Q: What does r2SCAN meta-GGA give for the (110) surface of elpasolite (dipotassium sodium hexafluoroaluminate) (11.5 Å thick film)?
A: The electron affinity is 1.4 eV.

Q: What does GGA-PBE give for the (100) surface of titanium dioxide (anatase) (3.8 Å thick film)?
A: The electron affinity is 4.8 eV.
Measurements on TiO2 (anatase, I41/amd) find an electron affinity of 3.9 eV.

Q: What does GGA-PBEsol give for the (001) surface of MgHf2O5 (space group Cmcm) (15.7 Å film)?
A: The electron affinity is 1.9 eV.

Q: What does GGA-PBEsol give for an isolated sheet of ordered As2Te0.5Se2.5 (remark: doubtful)?
A: The electron affinity is 3.8 eV.